C4 Nb1 Ta2 Ti1 (R3m, No. 160) was studied in GGA-PBE, where its density of states within about 0.4 eV of the Fermi level equals 0.327 states/eV per atom.

Within GGA-PBE, Cd substituting for Ga in GaBi (P4/nmm) (12.5% Cd) is found to have a density of states within about 0.4 eV of the Fermi level of 0.404 states/eV per atom.

ordered Hf<sub>0.5</sub>Ti<sub>0.5</sub>C (C2/m, No. 12) was studied in GGA-PBEsol, where its density of states within about 0.4 eV of the Fermi level equals 0.161 states/eV per atom.

Nb1 S4 Sb1 (P-6m2, No. 187) was studied in DFT-LDA (remark: doubtful), where its density of states within about 0.4 eV of the Fermi level equals 0.579 states/eV per atom.

Within SCAN, the Ti<sub>Al</sub><sup>0</sup> defect (next to 8 Al and 4 Ti) in HfGa2-type TiAl<sub>2</sub> (24-site supercell) is found to have a density of states within about 0.4 eV of the Fermi level of 0.530 states/eV per atom.

A neutral Ti-on-Ir antisite in TiIrO4 (Cmmm) (24-atom cell) was studied in LDA (VWN), where its density of states within about 0.4 eV of the Fermi level equals 0.337 states/eV per atom.

The Sn<sub>i</sub><sup>0</sup> defect in Ge3 Si2 Sn1 (P3m1, No. 156) (24-site supercell) was studied in GGA-PBE, where its density of states within about 0.4 eV of the Fermi level equals 0.281 states/eV per atom.

The Ta<sub>Zr</sub> defect in B1 C2 Hf2 Zr1 (P3m1, No. 156) (1 in every 4 substituted) was studied in vdW-DF2, where its density of states within about 0.4 eV of the Fermi level equals 0.247 states/eV per atom.

Within GFN1-xTB (tight binding), the As<sub>Se</sub> defect (site 1 of 4) in Mo2 Nb1 Se8 W1 (Pmm2, No. 25) (1 in every 16 substituted) is found to have a density of states within about 0.4 eV of the Fermi level of 0.451 states/eV per atom.

zirconium ditelluride (P-3m1, No. 164) (with +1% equibiaxial strain applied parallel to (0001)) was studied in PBE+D3(BJ), where its density of states within about 0.4 eV of the Fermi level equals 0.342 states/eV per atom.

The v<sub>Sc</sub><sup>0</sup> defect in B2 ScCu (32-site supercell) was studied in GGA-PBE, where its density of states within about 0.4 eV of the Fermi level equals 0.834 states/eV per atom.

Within revTPSS, a neutral B interstitial in FeAl6 (Cmcm) (28-atom cell) is found to have a density of states within about 0.4 eV of the Fermi level of 0.370 states/eV per atom.

Within LAK, beta-MoB2 (R-3m) is found to have a density of states within about 0.4 eV of the Fermi level of 0.278 states/eV per atom.

Within GGA-PBE, the B<sub>N</sub> defect (site 1 of 3) in C1 N3 Zr6 (R3, No. 146) (1 in every 9 substituted) is found to have a density of states within about 0.4 eV of the Fermi level of 0.591 states/eV per atom.

Al1 As1 In1 Sb1 (R3m, No. 160) was studied in DFT-LDA, where its density of states within about 0.4 eV of the Fermi level equals 0.427 states/eV per atom.

The v<sub>Al</sub><sup>0</sup> defect in Al1 As1 Ca1 (P3m1, No. 156) (27-site supercell) was studied in LAK, where its density of states within about 0.4 eV of the Fermi level equals 0.154 states/eV per atom.